Simulation summary

DFT-r2SCAN predicts that BaAu3In4 (P4/mmm, No. 123) has a shortest Au–Au distance of 2.79 Å, a minimum gold–indium bond distance d_min of 2.84 Å and a minimum barium–gold bond distance d_min of 3.58 Å.
DFT-r2SCAN predicts that Cs2PbZnO4 (I-4, No. 82) has an electron effective mass mn* (density of states) of 0.43 mₑ, an effective DOS Nc (T = 300 K) of 7e+18 cm⁻³, an energy separation to the next conduction band of 3.75 eV, a hole eff. mass of 1.9 mₑ, a density of states effective mass of holes of 1.8 mₑ and an effective density of states in the valence band at 300 K of 6.3e+19 cm⁻³.
DFT-r2SCAN predicts that La2Zn5Si3 (P-4m2, No. 115) has a bulk resistivity times mean free path along the axis where the product is largest of 39.9 ×10⁻¹⁶ Ω m².
DFT-r2SCAN gives YAg7Zn5 (Imm2, No. 44) a shortest Zn–Zn distance of 2.56 Å, a minimum silver–zinc bond distance d_min of 2.66 Å, a shortest Ag–Ag distance of 2.80 Å and a minimum yttrium–silver bond distance d_min of 3.20 Å.